compound & symmetry & functional & remark & result \\
\hline
La$_3$RuIn$_3$Ge$_2$ & P$\bar{6}$2m & r²SCAN & - & modulus of elasticity in shear 44.4 GPa; E-modulus 111 GPa; transverse contraction ratio 0.25; density ρ 7.53 g/cm3; bulk modulus B 72.9 GPa; universal elastic anisotropy index 0.35 \\
C$_{11}$H$_{10}$ClN$_3$O & P$\bar{1}$ & r2SCAN+SOC & - & valence-band spin splitting 0.00 meV; valence-band spin-splitting strength α$_v$ 0.00 eV Å; conduction-band spin splitting 0.00 meV; linear spin-splitting coefficient of the conduction band 0.00 eV Å \\
CePdP & P6$_3$/mmc & r²SCAN & - & net spin moment 0.3 μB per atom \\
Sr2LaZn & P4mm & r²SCAN & - & magnetization 0.073 T; spin polarisation at the Fermi level -18 % \\
Sr3Pd2As4 & C2/m & r²SCAN & - & ħω_p (intraband, unscreened) 3.12 eV; lowest of the three principal unscreened plasma energies 1.65 eV; lowest plasmon energy 13.35 eV; α$_s$ (opaque sample) 61 %; light transmittance τ$_v$ of a 10 nm layer 31 %; energy width ΔE of the hyperbolic window 0.41 eV \\
ScMg$_2$Ni & I4/mmm & r²SCAN & - & average Bader volume of Sc 13.2 Å³; average Bader volume of Mg 15.8 Å³; average Bader volume of Ni 30.2 Å³ \\
MnRh$_2$ & Pnma & r²SCAN & - & free-carrier plasma frequency 3.14 eV; root mean square (RMS) electron velocity on the Fermi surface 2.31 ×10⁵ m/s; figure of merit ρ$_{0λ}$ 12.6 ×10⁻¹⁶ Ω m²; minimum plasma frequency 2.06 eV; maximum plasma frequency 3.73 eV; figure of merit ρλ along the optimal transport axis 9.98 ×10⁻¹⁶ Ω m² \\
TiPd$_8$Al$_2$ & C2/m & r²SCAN & - & volume 15 Å³/atom \\
Bi(TeO$_3$)F & Pca2$_1$ & r²SCAN & - & energy above hull (E$_{hull}$) 0.0 meV per atom; cohesive energy (E$_{coh}$) 3.84 eV per atom; density ρ 7.35 g/cm3; ΔE$_f$ with SOC -1.415 eV per atom \\
Pb3Bi2Po2S4 & R-3m & r2SCAN+rVV10 & - & energy above hull (E$_{hull}$) 2 meV per atom; cohesive energy (E$_{coh}$) 3.36 eV per atom; density ρ 8.18 g/cm3; ΔE$_f$ with SOC -0.369 eV per atom \\
Ba$_3$Pt$_2$Bi$_4$ & C2/m & r2SCAN+rVV10 & metallic, and in good metals electrons carry most of the heat & ratio of bulk to shear moduli (K/G) 2.47; longitudinal sound velocity 2.78 km/s; shear wave velocity 1.42 km/s; average elastic wave velocity v$_m$ 1.59 km/s; θ$_D$ 148 K; glass limit of κ$_{lat}$ 0.30 W/(m·K) \\
C$_8$H$_2$N$_{10}$O$_9$ & Fdd2 & r2SCAN+rVV10 & - & energy above hull (E$_{hull}$) 763 meV per atom; cohesive energy (E$_{coh}$) 4.77 eV per atom; density ρ 1.92 g/cm3 \\